{"formula": "ordered AlSb0.25P0.25As0.5", "sg": "Pm", "case": "-3% isotropic strain within the (001) plane", "xc": "PBEsol", "total energy per atom referenced to zero strain [meV per atom]": 21.14, "mean in-plane stress σ∥ (positive = tensile) [GPa]": -4.882}
{"formula": "Cu7Ni", "sg": "C2/m", "xc": "PET-OMat-S (machine-learned potential)", "remark": "without LO-TO splitting", "highest-frequency Γ mode without LO–TO splitting [1/cm]": 261}